Computed values

| Crystal | Space group | System | Theory | Result |
|---|---|---|---|---|
| Au3CuSn4 | P2/m | -1% uniaxial strain along [001] | r2SCAN | longest distance from Sn to its first shell of neighbours 2.973 Å; mean transverse strain 0.365 % |
| SnGe | C2/m | +2.25% biaxial strain in the (001) plane | PBEsol | longest distance from Sn to its first shell of neighbours 3.659 Å; strain normal to the (001) plane -1.589 % |